{"compound": "trigonal Mo2PtC (10-10)", "space_group": "P-3m1, trigonal", "system": "7.5 Å thin film", "method": "DFT-PBEsol", "work function [eV]": 4.35}
{"compound": "trigonal Ta2CN", "space_group": "P-3m1, trigonal", "system": "neutral tantalum vacancy (next to 3 C and 3 N), supercell of 32 atoms", "method": "DFT (r2SCAN)", "mean radial displacement of the defect's first coordination shell (positive outward) [Å]": 0.075, "greatest distance moved by any host atom [Å]": 0.236}
{"compound": "orthorhombic CuGe3As4 (010)", "space_group": "Pmn2_1, orthorhombic", "system": "13.3 Å thin film", "method": "DFT-PBEsol", "work function [eV]": 4.83}
{"compound": "orthorhombic Ba6Au3AsP2", "space_group": "Immm, orthorhombic", "method": "DFT (r2SCAN)", "remark": "doubtful", "direction-averaged hole mass mh (harmonic mean) [m_0]": 0.258}
{"compound": "tetragonal MgIrGe (100)", "space_group": "P4/nmm, tetragonal", "system": "12.2 Å thin film", "method": "HSE12", "calculated energy gap [eV]": 0.00}
{"compound": "trigonal KRhTe2", "space_group": "P-3m1, trigonal", "system": "cobalt at the rhodium position, 1 of 9 replaced", "method": "DFT-PBEsol", "substitution energy E_sub [eV]": 0.79}
{"compound": "HfO2", "system": "(110)-oriented slab, roughly 11 angstroms thick", "method": "hybrid DFT (HSE06)", "ionization energy [eV]": 6.61}
{"compound": "monoclinic BaIrO3", "space_group": "C2/m, monoclinic", "system": "tin at the iridium position (site 2 of 4), 1 of 6 replaced", "method": "DFT-PBEsol", "remark": "doubtful", "substitution energy E_sub [eV]": -1.81}
{"compound": "Ta2W2VC5", "space_group": "I4/mmm", "system": "(110) surface, 6.5 Å film", "method": "hybrid DFT (HSE06)", "density of states within about 0.2 eV of the Fermi energy [states/eV per atom]": 0.378}
{"compound": "monoclinic MgBeSe2", "space_group": "Cm, monoclinic", "system": "neutral selenium vacancy (next to 2 Be), 48-atom cell, μi = μi(pure element)", "method": "PET-OMat-S (machine-learned potential)", "E_form [eV]": 3.91}
{"compound": "Mg3In", "space_group": "P63/mmc", "system": "neutral In-on-Mg antisite, 24-atom cell, In-rich", "method": "OFR2", "remark": "doubtful: it includes the strain energy of another functional's geometry", "E_form [eV]": -0.11}
{"compound": "monoclinic Pb3S2Te", "space_group": "C2/c, monoclinic", "method": "DFT (r2SCAN)", "remark": "doubtful", "average electron effective mass [m_0]": 0.17}
{"compound": "tetragonal Y3Lu3Ru4Ni2", "space_group": "I4/mmm, tetragonal", "method": "HISS", "cell volume per atom [Å³ per atom]": 18.8}
{"compound": "rhombohedral Ti2AgAl3", "space_group": "R-3m, rhombohedral", "system": "neutral silver vacancy, supercell of 24 atoms", "method": "MS-PBEl", "density of states within about 0.4 eV of the Fermi energy [states/eV per atom]": 0.544, "spin polarization near EF [%]": -28.69}
{"compound": "orthorhombic LaIr2Al3", "space_group": "Cmcm, orthorhombic", "system": "neutral lanthanum antisite on the iridium site, 24-atom cell, μi = μi(pure element)", "method": "hybrid DFT (HSE06)", "remark": "doubtful: it includes the strain energy of another functional's geometry", "E_form [eV]": 4.28}
{"compound": "rhombohedral ordered In0.875Ga0.125Se", "space_group": "R3m, rhombohedral", "system": "two-dimensional crystal, 1L nanosheet", "method": "rev-vdW-DF2", "remark": "doubtful", "ionization energy [eV]": 6.10}
{"compound": "tetragonal Zr5RhZn4 (110)", "space_group": "P4/mmm, tetragonal", "system": "7.0 Å thin film", "method": "hybrid DFT (HSE06)", "remark": "doubtful: it includes the strain energy of another functional's geometry", "surface energy [J m⁻²]": 1.79}
{"compound": "orthorhombic TiPdP (001)", "space_group": "Pnma, orthorhombic", "system": "10.9 Å thin film", "method": "MS-B86bl", "work function [eV]": 3.67}
{"compound": "orthorhombic Ba3Sr4O7", "space_group": "Immm, orthorhombic", "system": "selenium at the oxygen position (site 4 of 4), 1 of 14 replaced", "method": "hybrid DFT (HSE06)", "calculated widest gap in the density of states around EF [eV]": 3.571, "calculated electronic gap between occupied and empty levels [eV]": 3.571}
{"compound": "Ge5Si2", "space_group": "Cm", "system": "As substituting for Si (site 3 of 4), 1 in 12", "method": "DFT-PBEsol", "substitution energy E_sub [eV]": 0.51}
{"compound": "rhombohedral Ca3Ir2Ga", "space_group": "R-3c, rhombohedral", "system": "neutral iridium vacancy, supercell of 24 atoms", "method": "DFT-PBEsol", "density of states within about 0.4 eV of the Fermi energy [states/eV per atom]": 0.541}
{"compound": "tetragonal Ti4CoAg", "space_group": "P4/mmm, tetragonal", "system": "neutral silver antisite on the cobalt site, supercell of 24 atoms", "method": "DFT (r2SCAN)", "remark": "doubtful", "net magnetic moment of the simulation cell (spin only) [μ_B]": 2.243}
{"compound": "In2CoNiSb2", "system": "(11-20) film, about 9 Å thick ({110} on the underlying cubic axes), with Ag for the outermost Co", "method": "DFT-PBEsol", "remark": "doubtful", "work function [eV]": 4.29}
{"compound": "orthorhombic ScFe5Ga7", "space_group": "Imm2, orthorhombic", "method": "PBEsol+DMFT", "max. long-lived d moment (PM state) [μ_B]": 1.725, "largest instantaneous d-shell moment m_inst [μ_B]": 2.286}